r2SCAN molecular dynamics run on Cl-covered Si0.5Ge0.5(100)(2×1) (two Cl per dimer, one on each atom), recoil ejection of GeCl from the surface, kick along the outward normal to the group GeCl as a whole, which has 1 Ge-Ge and 2 Ge-Si bonds to the surface and whose Ge lies 2.07 Å below the highest atom, 1.22 nm² cell at 0 K, one trajectory after a recoil of 7.664 eV finished: sphere-integrated magnetic moment on the GeCl fragment after 15.04 fs = 0.00 μB, sphere-integrated magnetic moment on the GeCl fragment after 30.61 fs = 0.00 μB, sphere-integrated magnetic moment on the GeCl fragment after 48.22 fs = 0.23 μB, sphere-integrated magnetic moment on the GeCl fragment after 72.8 fs = 0.13 μB, sphere-integrated magnetic moment on the GeCl fragment after 96.65 fs = 0.04 μB, sphere-integrated magnetic moment on the GeCl fragment after 124.47 fs = 0.00 μB